Compound; Space group; Theory; Near-Fermi-level density of states (DOS, window half-width ≈ 0.4 eV) [states/eV per atom]; Largest atomic spin magnetic moment [μ_B]
MnAu7; I4/mmm; HSEsol; 0.264; 4.615